Computed values

Calculations on the Nb_Hf defect in a sheet of ordered Hf0.5Ti0.5S2 (1 of 6 replaced) with r2SCAN (remark: doubtful) yield a work function of 5.59 eV.